{"formula": "corundum (Al₂O₃)", "case": "substitutional Os on the Al site (OsAl), charge -2, spin 1/2, about C1 symmetry, nucleus: Al with 6 O at 1.79 to 2.15 Å, 2.59 Å from the atom with the most spin", "xc": "PBEsol on HSE06 geometries", "remark": "this charge is never the stable one", "²⁷Al quadrupolar coupling constant [MHz]": -3.14, "atomic spin population (Voronoi partitioning) [electrons]": 0.023}
{"formula": "wurtzite AlN", "sg": "P63mc", "case": "Ga on Al's site next to interstitial N, charge +2, spin 1/2, about C1 symmetry, nucleus: Al with 4 N at 1.83 to 1.95 Å, 2.79 Å from the atom with the most spin", "xc": "hybrid DFT (HSE06)", "²⁷Al quadrupolar coupling constant [MHz]": 18.3, "EFG asymmetry parameter η": 0.13, "atomic spin population (Voronoi partitioning) [electrons]": 0.034, "l = 0 projected spin population in the atom's PAW sphere [electrons]": 0.005, "PAW-sphere p spin population of the atom [electrons]": 0.018, "d-orbital spin population in the atom's PAW sphere [electrons]": 0.008}